DFT results

1. AlZnSrBa (R3m), K<sub>Sr</sub> center, substitution level 1/7: r2SCAN+SOC DOS within ~0.4 eV of E<sub>F</sub> 0.890 states/eV per atom
2. Ni<sub>7</sub>Ta (P-6m2), neutral v<sub>Ni</sub> center (site 3 of 3), supercell of 24 atoms: hybrid DFT (HSE06) DOS within ~0.4 eV of E<sub>F</sub> 0.695 states/eV per atom
3. Ru<sub>6</sub>WTa (P4/mmm): DFT (PBEsol) DOS within ~0.4 eV of E<sub>F</sub> 1.008 states/eV per atom
4. W2TiMoSe8 (Pmm2), P substituting for Se (next to 1 Ti and 2 W), 1 in 16: r2SCAN+rVV10 (remark: doubtful: the average over energy may be far from the value at the Fermi level itself, and can even change the other way) DOS within ~0.4 eV of E<sub>F</sub> 0.304 states/eV per atom
5. AlCoTa<sub>4</sub> (P4/mcc): DFT (PBEsol) DOS within ~0.4 eV of E<sub>F</sub> 0.858 states/eV per atom
6. Nb<sub>3</sub>Ta<sub>2</sub>HfN<sub>6</sub> (P-6m2), neutral Hf<sub>Ta</sub> center, supercell of 48 atoms: r2SCAN+SOC DOS within ~0.4 eV of E<sub>F</sub> 0.220 states/eV per atom
7. MoTi<sub>4</sub>C<sub>4</sub>N (R-3m), Bi<sub>Mo</sub> center, substitution level 1/4: SG4 DOS within ~0.4 eV of E<sub>F</sub> 0.344 states/eV per atom
8. Nb<sub>7</sub>S<sub>12</sub> (C2/m): DFT (LDA) DOS within ~0.4 eV of E<sub>F</sub> 0.553 states/eV per atom
9. Ti<sub>4</sub>HfN<sub>4</sub> (I4/m), Bi<sub>Ti</sub> center, substitution level 1/16: DFT (LDA) DOS within ~0.4 eV of E<sub>F</sub> 0.470 states/eV per atom
10. Ti<sub>4</sub>C<sub>3</sub>O (Cmmm): DFT (r2SCAN) DOS within ~0.4 eV of E<sub>F</sub> 0.311 states/eV per atom
11. Hf2Ni2Si3 (P21/m), neutral Ni interstitial, 28-atom cell: hybrid DFT (HSE06) DOS within ~0.4 eV of E<sub>F</sub> 0.275 states/eV per atom
12. RuPdGaAl (F-43m), Si substituting for Ga, 1 in 8: DFT (r2SCAN) DOS within ~0.4 eV of E<sub>F</sub> 0.388 states/eV per atom
13. Ni<sub>6</sub>SbTe<sub>2</sub> (I4mm), Br<sub>Te</sub> center (8-fold site), substitution level 1/8: DFT (PBEsol) DOS within ~0.4 eV of E<sub>F</sub> 0.765 states/eV per atom
14. Bi2O2Te (I4/mmm), Pt substituting for Bi, 1 in 10: DFT (PBEsol) DOS within ~0.4 eV of E<sub>F</sub> 0.303 states/eV per atom
15. Hf<sub>4</sub>MgS<sub>8</sub> (C2/m), Br<sub>S</sub> center (site 2 of 3), substitution level 1/16: OFR2 DOS within ~0.4 eV of E<sub>F</sub> 0.362 states/eV per atom
16. MoTa<sub>2</sub>Si<sub>2</sub>C<sub>5</sub> (P3m1): rev-vdW-DF2 DOS within ~0.4 eV of E<sub>F</sub> 0.426 states/eV per atom
17. Cu<sub>4</sub>ScP<sub>2</sub> (P4<sub>2</sub>/mnm), neutral v<sub>Cu</sub> center, supercell of 28 atoms: DFT (PBEsol) DOS within ~0.4 eV of E<sub>F</sub> 0.284 states/eV per atom
18. CaRuGa2 (R-3m), Co substituting for Ru, 1 in 8: DFT (PBEsol) DOS within ~0.4 eV of E<sub>F</sub> 0.494 states/eV per atom
19. Sn<sub>3</sub>AgHf<sub>5</sub> (P6<sub>3</sub>/mcm), neutral Hf<sub>Sn</sub> center, supercell of 36 atoms: DFT (r2SCAN) DOS within ~0.4 eV of E<sub>F</sub> 0.659 states/eV per atom
20. Cu<sub>3</sub>AlNi (Cm): hybrid DFT (HSE06) DOS within ~0.4 eV of E<sub>F</sub> 0.298 states/eV per atom
21. Ag<sub>8</sub>As (I4/mmm), Pt<sub>Ag</sub> center (next to 11 Ag and 1 As), substitution level 1/24: r2SCAN+SOC DOS within ~0.4 eV of E<sub>F</sub> 0.288 states/eV per atom
22. SnSi<sub>6</sub>C<sub>4</sub>Ge<sub>3</sub> (P1), In<sub>Si</sub> center (site 1 of 6), substitution level 1/18: DFT (LDA) DOS within ~0.4 eV of E<sub>F</sub> 0.108 states/eV per atom
23. AgCo<sub>4</sub>Nb (F-43m), neutral v<sub>Ag</sub> center, supercell of 24 atoms: HISS DOS within ~0.4 eV of E<sub>F</sub> 0.375 states/eV per atom, DOS spin polarization near E<sub>F</sub> -12.01 %, total magnetic moment per cell 19.54 Bohr magnetons, max. atomic spin moment m<sub>s</sub> 1.986 Bohr magnetons
24. TaW2MoSe8 (Cm), Te substituting for Se (site 8 of 8), 6.25% Te: r2SCAN+D3(BJ) (remark: doubtful: the cells may differ in a second way, such as a distortion that only some of them made, so their differences needn't come from the stated change) DOS within ~0.4 eV of E<sub>F</sub> 0.210 states/eV per atom
25. Ti2Ru3Ga (P-3m1), neutral Ti-on-Ga antisite, 36-atom cell: DFT (r2SCAN) DOS within ~0.4 eV of E<sub>F</sub> 0.474 states/eV per atom
26. Mn5Si3-type Nb<sub>5</sub>Si<sub>3</sub>, Bi<sub>Si</sub> center, substitution level 1/12: r2SCAN-L (remark: doubtful: the average over energy may be far from the value at the Fermi level itself, and can even change the other way) DOS within ~0.4 eV of E<sub>F</sub> 0.602 states/eV per atom
27. InAg<sub>3</sub>Ba (I4mm): SCAN+rVV10 DOS within ~0.4 eV of E<sub>F</sub> 0.450 states/eV per atom
28. delta-Al3Ni2 (P-3m1), Pb substituting for Ni, 1 in 12: rev-vdW-DF2 DOS within ~0.4 eV of E<sub>F</sub> 0.228 states/eV per atom
29. Ga<sub>2</sub>YSb (P4/mmm), neutral H<sub>i</sub> center, supercell of 32 atoms: r2SCAN-L DOS within ~0.4 eV of E<sub>F</sub> 0.364 states/eV per atom
30. Zr<sub>2</sub>CS MAX phase (P6<sub>3</sub>/mmc): AM05 (remark: doubtful: the average over energy may be far from the value at the Fermi level itself, and can even change the other way) DOS within ~0.4 eV of E<sub>F</sub> 0.236 states/eV per atom
31. Pb<sub>2</sub>AgCa (P4/nmm): BEEF-vdW DOS within ~0.4 eV of E<sub>F</sub> 0.490 states/eV per atom
32. InMg<sub>7</sub> (Fm-3m), Sn<sub>In</sub> center, substitution level 1/8: optB88-vdW DOS within ~0.4 eV of E<sub>F</sub> 0.390 states/eV per atom